First-principles data

| Crystal | Symmetry | Method | Remark | Result | expt. |
|---|---|---|---|---|---|
| AlNbO4 | F-43m | PBEsol | - | GH 20.56 GPa; VRH Young's modulus 57.54 GPa; elastic constant C11 112.8 GPa; elastic constant C12 86.45 GPa; elastic constant C44 27.71 GPa | - |
| CaLi4N2 | No. 141 | PET-OMAD-S (machine-learned potential) | - | GH 39.84 GPa; VRH Young's modulus 97.85 GPa; elastic constant C11 161.9 GPa; elastic constant C12 -2.35 GPa; elastic constant C13 22.62 GPa; elastic constant C33 130.1 GPa | - |
| PbZnP2 | No. 115 | PBEsol | - | GH 32.67 GPa; VRH Young's modulus 83.87 GPa; elastic constant C11 113.1 GPa; elastic constant C12 32.81 GPa; elastic constant C13 50.01 GPa; elastic constant C33 89.89 GPa | - |
| AgInGa4Te3SSe4 | Cm | SevenNet-0 (machine-learned potential) | - | GH 11.71 GPa; VRH Young's modulus 30.91 GPa; largest normal-mode wavenumber at the simulation cell's Brillouin-zone center 256.0 cm^-1; E_mix (ref. AgInGa4S4Se4 and AgInGa4Te4Se4, both P-42m) 0.503 meV atom⁻¹; VRH Poisson's ratio 0.319; polycrystalline P-wave velocity 2.928 km/s | - |
| Ir2Nb3Zr3 | No. 155 | PBEsol | - | GH 63.52 GPa; VRH Young's modulus 171.6 GPa; elastic constant C11 270.0 GPa; elastic constant C12 143.7 GPa; elastic constant C13 159.9 GPa; elastic constant C33 255.4 GPa | - |
| Sc6Mg2N | No. 225 | MACE-MPA-0 (machine-learned potential) | - | GH 26.00 GPa; VRH Young's modulus 68.71 GPa; elastic constant C11 75.15 GPa; elastic constant C12 58.44 GPa; elastic constant C44 52.97 GPa; VRH Poisson's ratio 0.321 | - |
| ordered In0.4Ga0.2Al0.4P | No. 119 | GFN1-xTB (tight binding) | - | GH 31.25 GPa; VRH Young's modulus 81.77 GPa; elastic constant C11 120.8 GPa; elastic constant C12 37.13 GPa; elastic constant C13 57.06 GPa; elastic constant C33 95.72 GPa | - |
| WAs2 | No. 194 | HSE12s | - | GH 64.25 GPa; VRH Young's modulus 165.9 GPa; elastic constant C11 175.0 GPa; elastic constant C12 84.95 GPa; elastic constant C13 92.60 GPa; elastic constant C33 363.4 GPa | - |
| Rb2La2SSe3 | P3m1 | SevenNet-0+D3(BJ) (machine-learned potential) | - | GH 17.47 GPa; VRH Young's modulus 45.16 GPa; elastic constant C11 59.39 GPa; elastic constant C12 26.09 GPa; elastic constant C13 24.84 GPa; elastic constant C33 56.42 GPa | - |
| Ta5Mo2 | R-3m | PET-OMat-S (machine-learned potential) | - | GH 51.11 GPa; VRH Young's modulus 141.5 GPa; elastic constant C11 264.1 GPa; elastic constant C12 172.6 GPa; elastic constant C13 171.0 GPa; elastic constant C33 286.2 GPa | - |
| AuInSb2 | No. 65 | PET-MAD-S 1.6 (machine-learned potential) | - | GH 11.23 GPa; VRH Young's modulus 31.16 GPa; VRH Poisson's ratio 0.387; polycrystalline P-wave velocity 2.646 km/s; polycrystalline shear wave velocity 1.137 km/s; elastic-constant Debye temperature TD 128.2 K | - |
| ordered Mg0.25Cd0.75Se | No. 215 | r2SCAN | - | GH 15.86 GPa; VRH Young's modulus 43.12 GPa; elastic constant C11 63.00 GPa; elastic constant C12 45.23 GPa; elastic constant C44 23.35 GPa | - |
| ZnMnP2O7 | No. 5 | SevenNet-l3i5 (machine-learned potential) | - | GH 41.38 GPa; VRH Young's modulus 110.7 GPa; VRH Poisson's ratio 0.338; polycrystalline P-wave velocity 6.624 km/s; polycrystalline shear wave velocity 3.277 km/s; elastic-constant Debye temperature TD 484.8 K | - |
| InB2P2Sb | No. 156 | PET-OMat-S (machine-learned potential) | - | GH 53.08 GPa; VRH Young's modulus 131.7 GPa; elastic constant C11 140.2 GPa; elastic constant C12 38.50 GPa; elastic constant C13 52.66 GPa; elastic constant C33 211.2 GPa | - |
| BiScRa2O6 | No. 225 | r2SCAN | - | GH 86.37 GPa; VRH Young's modulus 213.1 GPa; VRH Poisson's ratio 0.234; polycrystalline P-wave velocity 5.334 km/s; polycrystalline shear wave velocity 3.144 km/s | - |
| MgGeP2O8 | No. 12 | PBEsol | - | GH 72.39 GPa; VRH Young's modulus 172.8 GPa; VRH Poisson's ratio 0.194; polycrystalline P-wave velocity 7.109 km/s; polycrystalline shear wave velocity 4.381 km/s | - |
| YRuRhAs2 | I-4m2 | PET-MAD-S 1.6 (machine-learned potential) | - | GH 39.10 GPa; VRH Young's modulus 106.3 GPa; elastic constant C11 211.6 GPa; elastic constant C12 92.57 GPa; elastic constant C13 92.44 GPa; elastic constant C33 160.8 GPa | - |
| InSbTe4 | No. 12 | SevenNet-l3i5 (machine-learned potential) | - | GH 7.40 GPa; VRH Young's modulus 20.81 GPa; VRH Poisson's ratio 0.406; polycrystalline P-wave velocity 2.682 km/s; polycrystalline shear wave velocity 1.068 km/s; elastic-constant Debye temperature TD 113.6 K | - |
| ordered HgS0.4Se0.4Te0.2 | No. 160 | Stillinger-Weber (force field) | - | GH 18.17 GPa; VRH Young's modulus 48.99 GPa; elastic constant C11 76.90 GPa; elastic constant C12 42.46 GPa; elastic constant C13 40.03 GPa; elastic constant C33 86.77 GPa | - |
| ordered Ga0.4Al0.2In0.4N | No. 160 | PET-OMat-S (machine-learned potential) | - | GH 78.56 GPa; VRH Young's modulus 199.6 GPa; elastic constant C11 262.4 GPa; elastic constant C12 85.28 GPa; elastic constant C13 71.38 GPa; elastic constant C33 327.6 GPa | - |
| NbAu5 | Cmmm | MACE-MPA-0 (machine-learned potential) | doubtful: it relaxed to a cell whose proportions differ from the given one's by over 8% | GH 29.13 GPa; VRH Young's modulus 81.86 GPa; VRH Poisson's ratio 0.405; polycrystalline P-wave velocity 3.330 km/s; polycrystalline shear wave velocity 1.330 km/s; elastic-constant Debye temperature TD 170.8 K | - |
| rutile-type ZrO2 | - | PBEsol | - | GH 94.86 GPa; VRH Young's modulus 247.6 GPa; elastic constant C11 255.3 GPa; elastic constant C12 183.6 GPa; elastic constant C13 150.8 GPa; elastic constant C33 461.1 GPa | ZrO2 (baddeleyite, P21/c): shear modulus 97 GPa; ZrO2 (phase not stated): Young's modulus 190 GPa (298 K) |
| CoAg2SnTe4 | I-42m | SevenNet-l3i5 (machine-learned potential) | not the ground state | GH 7.52 GPa; VRH Young's modulus 21.24 GPa; elastic constant C11 45.89 GPa; elastic constant C12 36.57 GPa; elastic constant C13 37.42 GPa; elastic constant C33 50.73 GPa | - |
| Cu2InAlSe4 | I-42m | PET-OMat-S (machine-learned potential) | - | GH 23.75 GPa; VRH Young's modulus 62.79 GPa; elastic constant C11 78.40 GPa; elastic constant C12 51.00 GPa; elastic constant C13 48.16 GPa; elastic constant C33 77.00 GPa | - |
| ordered HgS0.4Se0.2Te0.4 | No. 160 | PET-OMat-S (machine-learned potential) | - | GH 14.19 GPa; VRH Young's modulus 38.01 GPa; elastic constant C11 57.91 GPa; elastic constant C12 31.47 GPa; elastic constant C13 26.59 GPa; elastic constant C33 69.52 GPa | - |
| ZnN2F2 | No. 12 | r²SCAN+D3(BJ) | - | GH 10.40 GPa; VRH Young's modulus 27.63 GPa; VRH Poisson's ratio 0.329 | - |
| ordered Sc0.2Al0.8N | No. 87 | PET-MAD-S 1.6 (machine-learned potential) | - | GH 198.2 GPa; VRH Young's modulus 466.1 GPa; elastic constant C11 483.6 GPa; elastic constant C12 113.3 GPa; elastic constant C13 141.7 GPa; elastic constant C33 400.8 GPa | - |
| TaBa2O4 | No. 139 | SevenNet-0 (machine-learned potential) | - | GH 38.37 GPa; VRH Young's modulus 99.25 GPa; elastic constant C11 156.7 GPa; elastic constant C12 35.25 GPa; elastic constant C13 53.37 GPa; elastic constant C33 123.7 GPa | - |
| AlLuLi2O4 | No. 121 | PBEsol | - | GH 35.01 GPa; VRH Young's modulus 94.49 GPa; elastic constant C11 314.1 GPa; elastic constant C12 85.60 GPa; elastic constant C13 76.64 GPa | - |
| ordered Mg0.5Cd0.25Zn0.25S | No. 121 | PBEsol | - | GH 20.91 GPa; VRH Young's modulus 56.50 GPa; elastic constant C11 80.19 GPa; elastic constant C12 56.09 GPa; elastic constant C13 54.84 GPa; elastic constant C33 76.69 GPa | - |
| IrAsTe | No. 31 | r2SCAN | - | GH 88.21 GPa; VRH Young's modulus 219.9 GPa; VRH Poisson's ratio 0.247; polycrystalline P-wave velocity 4.982 km/s; polycrystalline shear wave velocity 2.889 km/s | - |
| AgZn3YBa | No. 9 | PET-OMat-S (machine-learned potential) | - | GH 19.08 GPa; VRH Young's modulus 50.17 GPa; largest normal-mode wavenumber at the simulation cell's Brillouin-zone center 166.3 cm^-1; E_mix (ref. BaYZn4 and BaYAg4, both Immm) -0.962 meV atom⁻¹; VRH Poisson's ratio 0.315; polycrystalline P-wave velocity 3.454 km/s | - |